Calculated properties

Compound & Symmetry & System & Functional & Remark & Result \\
\hline
FrAuBr3 & #139 & - & r2SCAN+rVV10 & - & francium electric field gradient (EFG) asymmetry parameter 0.00 \\
Y2NiPt2 & #71 & - & r²SCAN & - & Pt-site Vzz 37.5 ×10²¹ V/m²; platinum electric field gradient (EFG) asymmetry parameter 0.41 \\
Cs2AuBrF8 & #71 & - & r²SCAN & - & Au-site Vzz -14.9 ×10²¹ V/m²; gold electric field gradient (EFG) asymmetry parameter 0.32 \\
NaBa4Sb3O12 & #229 & Ba_Na center, at the allowed chemical potentials that minimize its formation energy & r2SCAN with HSE06 band edges & further charges may be stable & charge-state +1 formation energy (EF at the VB maximum) -1.77 eV; charge-state 0 formation energy (EF at the VB maximum) 1.80 eV \\
NaLa2(CO3)3F & #187 & 300 K & r²SCAN & - & anharmonic phonon linewidth as a percentage of phonon frequency (weighted by heat capacity) 2.8 \\
double perovskite Cs2NaInF6 & - & positive charge carriers (holes) & HSE06 with spin–orbit coupling & The holes are so heavy that they may hop rather than move in bands, which the calculation assumes & thermopower S with 1e+18 carriers/cm³ at 900 K 960 μV K⁻¹; thermopower S with 1e+19 carriers/cm³ at 900 K 761 μV K⁻¹; thermopower S with 1e+20 carriers/cm³ at 900 K 563 μV K⁻¹; thermopower S with 1e+21 carriers/cm³ at 900 K 365 μV K⁻¹ \\
Ba6PdAu & #148 & - & r²SCAN & - & unsigned quadrupole coupling constant (QCC) of Pd 9.89 MHz; highest ν_NQR(Pd) 2.97 MHz; Au-site Vzz 2.30 ×10²¹ V/m²; gold electric field gradient (EFG) asymmetry parameter 0.00; unsigned quadrupole coupling constant (QCC) of Au 30.5 MHz; highest ν_NQR(Au) 15.2 MHz \\
BaSrTe4 & P4/nbm & - & r2SCAN with spin–orbit coupling & The undoped crystal's own electrons and holes change the coefficient by 10 μV/K or more up to 10¹⁸ per cm³ at 600 K and up to 10¹⁹ at 900 K, and the second set's often at heavier doping and lower temperature too. Those values hang on the gap, and on giving electrons and holes the same relaxation time. r2SCAN usually makes a gap too narrow. HSE06 gives these bands a gap of 0.94 eV & intrinsic Saa(300 K) -21 μV K⁻¹ \\
beta-Ga2O3 & #12 & Ge_Ga–V_O pair & r²SCAN & Ge_Ga–v_O(+3) is lower with its parts further apart & metastable (3+/2+) triple donor level above the valence band 1.69 eV \\
ordered SnTe0.2Se0.8 & #12 & - & r2SCAN with spin–orbit coupling & The undoped crystal's own electrons and holes change the coefficient by 10 μV/K or more up to 10¹⁸ per cm³ at 300 K, up to 10¹⁹ at 600 K and up to 10²⁰ at 900 K, and the second set's often at heavier doping and lower temperature too. Those values, of which some even have their sign reversed, hang on the gap, and on giving electrons and holes the same relaxation time. r2SCAN usually makes a gap too narrow. HSE06 gives these bands a gap of 0.14 eV & thermopower of the undoped material at 300 K assuming DOS-proportional scattering 80 μV K⁻¹ \\
SrZrSi2O7 & #5 & - & r²SCAN & - & rms displacement of Sr along the a axis at 298 K 0.090 Å; rms displacement of Sr along the b axis at 298 K 0.072 Å; root-mean-square displacement of strontium along the c axis at 298 K 0.129 Å; rms displacement of Zr along the a axis at 298 K 0.059 Å; rms displacement of Zr along the b axis at 298 K 0.060 Å; root-mean-square displacement of zirconium along the c axis at 298 K 0.062 Å \\
Hg2(AsO4)F & #15 & La_Hg center, Wyckoff site 8f, x = 0.05, y = 0.25, z = 0.49, chemical potentials fixed by the decomposition phases & r2SCAN with HSE06 band edges & further charges may be stable & defect formation enthalpy with the Fermi energy at midgap 0.70 eV \\
Y2FeIr4B4 & #69 & - & r²SCAN & - & iron electric field gradient (EFG) asymmetry parameter 0.11 \\
Ca4GeN4 & P21/c & Sb on Ge's site, in the growth that favours it most & r2SCAN with HSE06 band edges & further charges may be stable & charge-state +1 formation energy (EF at the VB maximum) 1.44 eV \\
Ti2Pd8Au & #12 & Au-197 Mossbauer data & r²SCAN & - & quadrupole splitting (QS) at the Au site -0.73 mm/s; Au-site Vzz -6.42 ×10²¹ V/m²; gold electric field gradient (EFG) asymmetry parameter 0.69 \\
Cu2HgGeSe3S & Cm & - & GW (G0W0 from HSE06) & - & computed band gap Eg 0.80 eV \\
CoMn2SiO4 & Cm & - & r2SCAN+U & - & rms displacement of Si along the a axis at 298 K 0.085 Å; rms displacement of Si along the b axis at 298 K 0.071 Å; root-mean-square displacement of silicon along the c axis at 298 K 0.077 Å; rms displacement of O along the a axis at 298 K 0.096 Å; rms displacement of O along the b axis at 298 K 0.092 Å; root-mean-square displacement of oxygen along the c axis at 298 K 0.096 Å \\
Zr4Co3Rh & #6 & - & r²SCAN & - & Curie-Weiss temperature θCW -150 K; spin-wave bandwidth 174 meV \\
monoclinic ZrO2 & #14 & Nb_Zr center, at the allowed chemical potentials that minimize its formation energy & r2SCAN with HSE06 band edges & - & charge-state +1 formation energy (EF at the VB maximum) -3.48 eV; charge-state 0 formation energy (EF at the VB maximum) 0.45 eV; charge-state -1 formation energy (EF at the VB maximum) 4.85 eV \\
V2Ni3Pd2 & #12 & - & r2SCAN with spin–orbit coupling & - & MAE per unit volume 0.093 MJ/m³; anisotropy energy E_ani 0.025 meV per magnetic atom \\
Ca2Ta2O7 & #12 & O_i center, at the allowed chemical potentials that minimize its formation energy & r2SCAN with HSE06 band edges & - & charge-state +2 formation energy (EF at the VB maximum) 0.53 eV \\
In0.125Ga0.875As0.875Sb0.125/gallium arsenide, strained to GaAs (001) & - & - & HSE06 with spin–orbit coupling & - & conduction band offset of GaAs with respect to In0.125Ga0.875As0.875Sb0.125 0.116 eV \\
Tl2Hg2NiCl8 & C2/m & - & r2SCAN+U+rVV10 shifted to the HSE06 gap & - & index of refraction along b at a wavelength of 589 nm 2.00; refractive index n for 589 nm light polarised at 22° to the c axis 2.03; 589 nm refractive index along an indicatrix axis inclined at 38° to a 2.22 \\
Sr2Ir2Al & #71 & Ir-193 Mossbauer data & r²SCAN & - & quadrupole splitting (QS) at the Ir site -4.83 mm/s; Ir-site Vzz -31.0 ×10²¹ V/m²; iridium electric field gradient (EFG) asymmetry parameter 0.27 \\
PdPt5B3 & #12 & - & r²SCAN & - & palladium electric field gradient (EFG) asymmetry parameter 0.80 \\
titanium nitride (001) with a lead (111) overlayer & - & - & r2SCAN+rVV10 & - & interfacial distance 3.03 Å \\
VCoNiPt & Pmmm & - & r2SCAN with spin–orbit coupling & - & Ni orbital magnetic moment (spin quantization axis along c) -0.003 μB; μ_orb of Co (spins ∥ b) 0.031 μB \\
CaCuN & #131 & positive charge carriers (holes) & HSE06 with spin–orbit coupling & - & thermopower S with 1e+18 carriers/cm³ at 300 K 725 μV K⁻¹; thermopower S with 1e+19 carriers/cm³ at 300 K 526 μV K⁻¹; thermopower S with 1e+20 carriers/cm³ at 300 K 330 μV K⁻¹; thermopower S with 1e+21 carriers/cm³ at 300 K 151 μV K⁻¹ \\
BaCuSF & #129 & - & r2SCAN with spin–orbit coupling & - & intrinsic electron or hole concentration at 900 K 1.5e+15 cm⁻³ \\
CsMnP & P4/nmm & - & r²SCAN & - & antiferromagnetic transition temperature 319 K; magnetic transition temperature (MFA) 1040 K; Curie-Weiss temperature θCW -2240 K \\
Sm5Ge3C & #193 & - & r²SCAN & - & enthalpy of formation -0.78 eV/atom \\
VFe2Rh5 & #55 & - & r2SCAN with spin–orbit coupling & - & Fe orbital magnetic moment (spin quantization axis along c) 0.063 μB; local orbital moment on Fe for spin quantisation along the a axis 0.059 μB \\